First-principles data

Calculations on ordered AlP0.125As0.875 [Pm] with MS2 yield an electron effective mass of 0.32 electron masses. With LDA, we obtain for ordered Cd0.75Zn0.25Te [Cm] (biaxially strained by +1.5% in the (001) plane) a volume of 32.5 Å³ per atom.